Calculated properties

DFT (PBEsol) run on Fe3 Te4 in #148 finished: DOS within ~0.4 eV of EF = 0.752 states/eV per atom, spin polarisation of the electronic states near the Fermi level = 22.62 %, maximum spin magnetic moment on a single atom = 1.547 μB
MS2 run on Cr2 Ru1 in #227, neutral Cr-on-Ru antisite (Cr_Ru), 24-site supercell finished: DOS within ~0.4 eV of EF = 0.929 states/eV per atom